Computed values

Compound; Space group; Method; Remark; net magnetic moment μ [μB/atom]
RbAgF6; R-3; DFT (r2SCAN); -; 0.00
HfOsBe2; Fm-3m; DFT (r2SCAN); -; 0.00
BaMg2Cu2; I4/mmm; DFT (r2SCAN); -; 0.00
Ti3Mn3BP2; P-62m; DFT (r2SCAN); -; 0.00
PbAl2O4; Ama2; DFT (r2SCAN); -; 0.00
LiNi2Al; Fm-3m; DFT (PBEsol); -; 0.00
RbHfF5; Pnma; DFT (r2SCAN); -; 0.00
Na3Be2(N3)N2; Aea2; DFT (r2SCAN); -; 0.00
Ba2TiO3(TeO3); R3m; DFT (r2SCAN); -; 0.00
Pt5CdP; P4/mmm; DFT (r2SCAN); -; 0.00
BaZn2Al2; P4/nmm; DFT (r2SCAN); -; 0.00
LaBr3(ClO2)2; C2/m; DFT (r2SCAN); -; 0.00
RbNaGe2I6; P21; DFT (r2SCAN); -; 0.00
YNiPt3Cu; P-6m2; DFT (r2SCAN); -; 0.15
MgBe4S5; Cmc21; DFT (r2SCAN); -; 0.00
Ca2Tl6N; P-3m1; r²SCAN+rVV10; -; 0.00
LiSrN2; Amm2; DFT (r2SCAN); the magnetic order is undecided; 0.00
Y2Cu6Zn11; R-3m; DFT (r2SCAN); -; 0.00
KAgI2; I4/mcm; DFT (PBEsol); -; 0.00
BeCN2; I-4m2; DFT (r2SCAN); -; 0.00
Nb3B2S2; P-6m2; DFT (r2SCAN); -; 0.00
NaPF6; R-3m; DFT (r2SCAN); -; 0.00
cubic SrTiO3; Pm-3m; DFT (r2SCAN); -; 0.00
Cs2HgCl4; P21/c; r²SCAN+rVV10; -; 0.00